At the r2SCAN meta-GGA level, N2Sn5Sr6 (space group Pmmn, orthorhombic) shows a tin 5s occupation number per atom of 1.5, an occupied Sn 5s band center relative to the Fermi level of -7.14 eV, a tin 5p occupation number per atom of 3.2, an occupied Sn 5p band center relative to the Fermi level of -2.01 eV, a nitrogen 2p occupation number per atom of 4.6 and an occupied N 2p band center relative to the Fermi level of -2.44 eV.

According to r2SCAN meta-GGA, Co2Pd2Zr7 (space group Imm2, orthorhombic) has a R at λ = 450 nm of 53 %, a R at λ = 550 nm of 56 %, a R at λ = 633 nm of 57 % and a R at λ = 650 nm of 58 %.